Simulation summary

Crystal	Symmetry	Case	Functional	Calculated band-gap energy [eV]
ZrSnS4	P2/m	sheet, 1 layer	B3LYP	1.5